Compound, Space group, Case, Method, Remark, Result
second intermediate in the aqueous cleavage of the Si-N bond of Si(OH)3-NHSiH3 (a cluster model of silicon nitride) by acid hydrolysis with H3O⁺, -, "3 further explicit waters, etchant at 1 mol/L, associative path; at this point: adduct", B3LYP-D4/C-PCM, -, Si-N distance (bond to the leaving group) 2.020 Å
ZnO (P63mc) with Ti on 2.78% of the Zn sites (1.2×10²¹ cm⁻³), -, "periodic array of neutral dopants, at the undoped r2SCAN lattice, no spin-orbit coupling", TASK on r2SCAN geometries, "not checked against measurements; dopant states pin the Fermi level, so the carrier count is an estimate", mean energy of the lowest minority-spin Ti d level in the conduction band (above the valence band edge) 4.06 eV; bottom of the lowest minority-spin Ti d level in the conduction band (above the valence band edge) 3.98 eV; top of the lowest minority-spin Ti d level in the conduction band (above the valence band edge) 4.11 eV; filling of the lowest minority-spin Ti d level in the conduction band 0.0 %; share on Ti of the lowest minority-spin Ti d level in the conduction band 64 %
"Ga-doped m-Hf0.75Zr0.25O2 (P21/c), 6.25 cat% Ga, with 1.56% compensating O vacancies", -, "zero stress, one Hf23Zr7Ga2O63 special quasirandom structure (SQS)", r2SCAN+rVV10, not checked against measurements, mean optical permittivity 4.59
tetragonal P42/nmc ZrO2 with In substituting 12.5% of the cation sites and charge-compensating vacancies on 3.12% of the O sites, -, "zero stress, one Zr28In4O62 special quasirandom structure (SQS)", DFT-LDA, the same calculation in r2SCAN+rVV10 missed its lab check, energy relative to the polar Pca21 phase -25.7 meV per formula unit
gas-phase dissociative ionization e⁻ + Ta(NEt)F3 → TaF3⁺ + NEt + 2 e⁻, -, -, ωB97M-V//ωB97X-D3(BJ), not checked against measurements, thermochemical threshold energy at 0 K 13.91 eV
clean Si(100)-p(2×2) surface with asymmetric dimers, -, "S atom (in CH3S; bonded to C, and to Si of the surface) of reacted MeSH (split into CH3S (on Si) and H (on Si)), at a coverage of 0.85/nm²", PBEsol ΔSCF on r2SCAN+rVV10 geometries, "its lab check passed, but had no case like this; other products may be lower", "core-level S 2p3/2 binding energy (from the vacuum level of the adsorbate-free surface, calibrated to one measured line) 167.27 eV"
O vacancy with added H near the interface of orthorhombic Hf0.5Zr0.5O2(100) on amorphous SiO2, -, "in orthorhombic Hf0.5Zr0.5O2, 0.7 Å from interface 1", HSE06 hybrid DFT, one site in one model; the passivant doesn't stay bonded at the defect; includes a wider rearrangement of the stack; its depth differs with its charge; not checked against measurements, binding energy (positive if bound) relative to a free H atom (Fermi level at the VBM of orthorhombic Hf0.5Zr0.5O2) 6.15 eV; binding energy (positive if bound) relative to a free H atom (Fermi level at mid-gap of orthorhombic Hf0.5Zr0.5O2) 3.37 eV
F on O's site in amorphous In-Ga-Zn oxide (In:Ga:Zn = 1:4:1), -, "at an O site originally bonded to Ga at 1.83 Å, Ga at 1.87 Å, In at 2.25 Å", DD-PBE0, a learned potential made the glass; not checked against measurements; one site in one model, "reaction energy of filling the O vacancy (negative if favourable) (from ½F2, charge 0 when empty and +1 when filled, Fermi level at the conduction band minimum) -3.84 eV; reaction energy of filling the O vacancy (negative if favourable) (from ½F2, charge +2 when empty and +1 when filled, Fermi level at the conduction band minimum) -5.64 eV"
N in place of O at the 180° domain wall on (010) in polar orthorhombic (Pca21) HfO2, -, "with the tetragonal pattern kept and the polar layers in register, at -1% biaxial strain across the polar axis, charge -1, defect at (0.25, 0.75, 0.25) of the non-polar parent's cell, 3-fold O site, one defect per 53 Å² of wall, wall moving with oxygen staying in its cation tetrahedron", HSE06 on r2SCAN+rVV10 geometries, not checked against measurements, barrier for the same area of wall without the defect 0.193 eV
HfCl4 on β-Si3N4(10-10) with surface coverages of 4.5 NH2/nm² and 4.5 NH/nm², -, "adsorbed without dissociation, 0.76/nm²", RPA+rSE@PBEsol//r2SCAN+rVV10, not checked against measurements, adsorption energy (negative if bound) -2.12 eV
the gas-phase dissociative ionization e⁻ + C6HF5 → C6HF4⁺ (SMILES Fc1[c]cc(F)c(F)c1F) + F + 2 e⁻, -, parent molecule: pentafluorobenzene, r2SCAN-D4//ωB97X-D3(BJ), -, thermochemical threshold energy at 0 K 14.43 eV
CCHCHCHC* + O* → CCHCCHC* + OH* step on the (111) surface of Ni, -, -, rev-vdW-DF2, not checked against measurements, reaction energy (each species adsorbed separately) 0.90 eV
gaseous MoClBr3, -, name: tribromochloromolybdenum, ωB97X-D3(BJ), -, zero-point energy 0.110 eV; lowest harmonic wavenumber 63 cm-1; highest harmonic wavenumber 445 cm-1
titanium aluminide, "P4/mmm, tetragonal", "N interstitial defect, energetically preferred site, N with 2 Al and 4 Ti neighbors, NH3 as the N source, H2 released", PBEsol on rescaled r2SCAN geometries, "not checked against measurements; run without spin, though r2SCAN would give the crystal moments", solution energy (without zero-point energy) -1.29 eV; solution energy (with zero-point energy from r2SCAN) -1.70 eV
"bare, unpassivated (0001) surface of the α polymorph of Al2O3", -, "N atom (in C2H6N; bonded to 2 C, and to Al of the surface) of reacted SiMe2(NMe2)2 (split into C4H12NSi (on Al and O) and C2H6N (on Al)), at a coverage of 0.73/nm²", HSE06 ΔSCF on r2SCAN+rVV10 geometries, not checked against measurements; other products may be lower, core-level N 1s binding-energy shift (relative to N bonded to 2 C and Si in gaseous SiMe2(NMe2)2) -1.67 eV
gaseous GeCl3(dmp)⁻, -, "doublet, anion of: trichloro(3-dimethylaminopropyl)germane", ωB97X-D3(BJ), -, shortest Ge-Cl distance (center to ligand) 2.263 Å; longest Ge-Cl distance (center to ligand) 2.422 Å; Ge-C distance (center to ligand) 1.979 Å; Ge-N distance 2.775 Å; smallest C-Ge-Cl angle 96 degrees; largest C-Ge-Cl angle 99 degrees